Calculated properties

intermetallic Ca2LaIr in No. 62
functional: HSE06
near-Fermi-level density of states (DOS, window half-width ≈ 0.4 eV): 0.641 states/eV per atom

(001) intermetallic ZrBi surface in No. 129, 12.5 Å film
functional: PBEsol
near-Fermi-level density of states (DOS, window half-width ≈ 0.2 eV): 0.637 states/eV per atom